We ran r2SCAN on a 2D form of Bi1 Ge1 Sc1 Te4 (+1% biaxial strain in its plane) and found that its calculated E_gap is 1.00 eV.
When Ac2 Al1 Cr1 O6 (P4/mmm) is calculated with r2SCAN+rVV10 (remark: not the ground state), the cell volume per atom is 11.8 A^3/atom.
We ran LDA on Np2Pt2Sn (P4/mbm) and found that its density of states within about 0.2 eV of the Fermi energy is 3.317 states/eV per atom, its spin polarization near EF is 79.81 % and its largest atomic spin magnetic moment is 3.167 μB.
When CS14 (R-3m) (at 0.5 GPa) is calculated with rVV10, the lowest optical phonon frequency at Γ (imaginary shown as negative) is 35.99 cm-1.
We ran v2-sregTM on Cd2 Hg1 Se3 (I4/mmm) and found that its density of states within about 0.2 eV of the Fermi energy is 0.321 states/eV per atom.
We ran LDA on AlN (Fm-3m) (-3% uniaxial strain along [110], other dimensions held) and found that its directionally averaged hole effective mass (harmonic mean) is 0.639 m₀, its energy relative to the unstrained structure is 15.87 meV per atom and its uniaxial tensile stress (negative in compression) is -21.84 GPa.
We ran r2SCAN on RuMo4Ni (P3m1) (at 5 GPa) and found that its a-axis lattice constant is 2.707 angstrom, its unit-cell parameter c is 13.62 angstrom, its calculated density is 10.44 g/cm3, its average nearest-neighbor distance is 2.667 angstrom, its shortest Mo–neighbor distance in the first coordination shell is 2.618 angstrom and its distance from Mo to its farthest first-shell neighbor is 2.919 angstrom.
We ran optB86b-vdW on S1 Sn1 Sr3 (Pm-3m) and found that its modulus of rigidity (Hill average) is 23.95 GPa, its VRH-averaged elastic modulus E is 58.38 GPa, its elastic modulus C11 is 90.34 GPa, its elastic modulus C12 is 6.78 GPa, its elastic modulus C44 is 16.20 GPa and its ν_VRH is 0.219.
When C₆H₃I₃ (P2₁2₁2₁) (at 4.5 GPa) is calculated with r2SCAN, the directionally averaged hole effective mass (harmonic mean) is 1.079 m₀.
We ran Stillinger-Weber (force field) on Cd1 S2 Zn1 (P3m1) (-1% biaxial strain in the (0001) plane) and found that its cell volume per atom is 21.9 A^3/atom.
We ran PBEsol on Al3 Ca2 Mg1 Ni4 (P-4m2) and found that its cell volume per atom is 17.0 A^3/atom.
When AgCuInGaSe4 (I-4) is calculated with PBEsol, the cell volume per atom is 24.3 A^3/atom.
When Mg2Zn3SSe4 (R3m) is calculated with PBEsol, the heat of formation is -0.89 eV per atom.
We ran MEAM (force field) on Fe3 Ni7 (C2/m) (+4.5% biaxial strain in the (001) plane) and found that its cell volume per atom is 12.0 A^3/atom.
When GdYO4 (Cm) is calculated with HSE06 (remark: doubtful: it includes the strain energy of another functional's geometry), the heat of formation is -3.08 eV per atom.
When C4 Hf2 V1 W1 (R-3m) is calculated with RPA@r2SCAN, the heat of formation is -0.61 eV per atom.
When Ta2Ge3 (C2/m) is calculated with N12, the density of states within about 0.2 eV of the Fermi energy is 0.297 states/eV per atom.
When WCo2Cu (I4/mmm) is calculated with HSE12s, the cell volume per atom is 11.5 A^3/atom.
When Al1 Ba3 Si1 Sn2 (Imm2) is calculated with PBEsol, the Debye temperature (elastic) is 209.3 K.
We ran PET-OMat-S (machine-learned potential) on Sb1 Se3 Te1 (P2₁/m) (at 4.5 GPa) and found that its cell volume per atom is 25.6 A^3/atom.
When Mg2Y3Sn (P-3m1) (-1.2% biaxial strain in the (0001) plane) is calculated with HSE06, the density of states within about 0.2 eV of the Fermi energy is 0.431 states/eV per atom.
We ran r2SCAN on KScBi2O6 (R3) (R3 order with 50% unlike pairs) and found that its cell volume per atom is 14.8 A^3/atom.
We ran LDA on Mg2 S2 Se1 Te1 Zn2 (Pm) and found that its calculated Eg (direct) is 1.011 eV.
We ran EAM (force field) on Pb1 W3 (Pm-3n) (+0.5% biaxial strain in the (111) plane) and found that its cell volume per atom is 19.1 A^3/atom.